{"formula": "sapphire (Al2O3)", "case": "Pt(i), net spin 1 μB at charge +1 and 0 μB at charge 0", "xc": "DD-r2SCAN", "remark": "one vibration describes it poorly; such barriers missed their lab check, and real ones can be far lower", "Marcus capture barrier (hole capture at charge 0) [eV]": 1.06}
{"formula": "individual Hf atom on the (111) surface of Al", "xc": "transition-state theory on PBEsol with r2SCAN+rVV10's prefactor", "remark": "the same calculation in r2SCAN+rVV10 missed its lab check on barriers; only a scale, as the barrier is under 3 kT", "rate per path of hopping in the easiest direction (250 °C) [s⁻¹]": 1.3e+11, "rate per path of hopping in the easiest direction (400 °C) [s⁻¹]": 2.1e+11}
{"formula": "transfer of one hydrogen atom from Ni(CH2CHCH2)2* to the surface, leaving Ni(CH2CHCH2)(CH2CHCH)*, on NiAl(110) (Al/Ni-terminated, 2.1 preadsorbed CH3CH(CH2)CH3/nm²)", "case": "0.94 nm² cell", "xc": "optB88-vdW//rev-vdW-DF2", "remark": "the same calculation in rev-vdW-DF2 missed its lab check on clean surfaces' barriers", "activation barrier from the adsorbed reactant [eV]": 0.38, "energy of the transition state relative to the gas-phase reactant [eV]": -0.47, "energy of the transition state less that on the clean surface, both relative to the gas [eV]": -0.25}
{"formula": "cubic Ni3Si", "sg": "Pm-3m, cubic", "case": "Li(Ni)", "xc": "optB86b-vdW on r2SCAN geometries", "remark": "not checked against measurements", "solution energy (against bulk Li and bulk Ni) [eV]": 0.28}